We ran optB86b-vdW on TaIrPtZn (I-4m2) and found that its energy of formation is -0.58 eV per atom.

We ran rev-vdW-DF2 on Ta5Nb3Pt2 (Amm2) (remark: doubtful: it includes the strain energy of another functional's geometry) and found that its energy of formation is -0.23 eV per atom.

When Y6InSnC2 (Fm-3m) is calculated with GAM, the volume is 23.9 Å³ per atom.

We ran r2SCAN meta-GGA on Ni4SiGe (Imma) and found that its volume is 11.7 Å³ per atom.

When In3AlN2As2 (R3m) is calculated with PET-OMat-S (machine-learned potential), the energy of formation is 0.00 eV per atom.

We ran r2SCAN meta-GGA on Ag2CdPbO4 (I-42m) and found that its volume is 17.0 Å³ per atom.

When Cs2TiF4Cl2 (C2/m) is calculated with HISS, the lowest optical phonon at the zone centre (negative if imaginary) is 40.85 cm⁻¹.

We ran HSE06 hybrid DFT on Zn6SSe2Te3 (P3m1) and found that its calculated smallest direct gap is 1.438 eV.

We ran r2SCAN meta-GGA on Cd5Se2Te3 (R3m) and found that its calculated smallest direct gap is 0.654 eV.

We ran SevenNet-0 (machine-learned potential) on Pb4SiGe3 (P3m1) (-1.5% biaxial strain in the (10-10) plane) and found that its lowest optical phonon at the zone centre (negative if imaginary) is 10.60 cm⁻¹.

When manganese diboride (P6_3/mmc) (on the lattice of WB2) is calculated with r2SCAN+rVV10, the calculated band gap is 0.00 eV. As measured, unstrained MnB2 (P6/mmm) has a band gap of 0 eV (a metal, no gap).

We ran MACE-MPA-0 (machine-learned potential) on BaCaCu2AsP (C2/m) and found that its shear modulus (Hill average) is 38.01 GPa, its Young's modulus (Hill average) is 93.31 GPa, its Poisson's ratio (Hill average) is 0.227, its longitudinal speed of sound in a polycrystal is 4.553 km/s, its transverse speed of sound in a polycrystal is 2.705 km/s and its elastic Debye temperature is 318.9 K.

When GaSiO3 (P-31m) is calculated with MACE-MPA-0+D3(BJ) (machine-learned potential), the lowest optical phonon at the zone centre (negative if imaginary) is 175.6 cm⁻¹.

We ran DFT-LDA on BaPt3 (R-3m) (-4.5% uniaxial strain along [11-20]) and found that its calculated band gap is 0.00 eV.

We ran PET-OMat-S (machine-learned potential) on Be4MgSe4Te (Imm2) and found that its shear modulus (Hill average) is 33.74 GPa, its Young's modulus (Hill average) is 85.63 GPa, its Poisson's ratio (Hill average) is 0.269, its longitudinal speed of sound in a polycrystal is 5.070 km/s, its transverse speed of sound in a polycrystal is 2.850 km/s and its elastic Debye temperature is 347.0 K.

We ran PET-MAD-S 1.6 (machine-learned potential) on Y3PdCu2 (P4/mmm) and found that its lowest optical phonon at the zone centre (negative if imaginary) is 61.61 cm⁻¹.

We ran HISS on Sc2GeTe (P6_3/mmc) and found that its calculated band gap is 0.00 eV.

We ran r2SCAN meta-GGA on platinum digermanide (Pnnm) (+1% biaxial strain in the (001) plane) and found that its lowest optical phonon at the zone centre (negative if imaginary) is 80.35 cm⁻¹.

When Ta2VSiC4 (P3m1) (on the lattice of Ta2NbSiC4) is calculated with SCAN, the density of states within about 0.2 eV of the Fermi level is 0.537 states/eV per atom.

When Zr4SbC2As (P-6m2) is calculated with DFT-LDA (remark: doubtful: the average over energy may be far from the value at the Fermi level itself, and can even change the other way), the density of states within about 0.2 eV of the Fermi level is 0.466 states/eV per atom.

When KYSeS (C2/m) is calculated with TM (remark: doubtful), the mean electron mass is 0.69 electron masses.

When Co2Fe (C2/c) is calculated with EAM (force field) (remark: without LO-TO splitting), the top optical phonon is 308 cm⁻¹.

We ran PET-OMAD-S (machine-learned potential) on YPtAu2 (P4/mmm) and found that its shear modulus (Hill average) is 26.96 GPa, its Young's modulus (Hill average) is 76.08 GPa, its elastic constant C11 is 185.5 GPa, its elastic constant C12 is 125.2 GPa, its elastic constant C13 is 125.7 GPa and its elastic constant C33 is 163.7 GPa.

When Zr6Nb (R-3) is calculated with HSEsol, the volume is 21.8 Å³ per atom.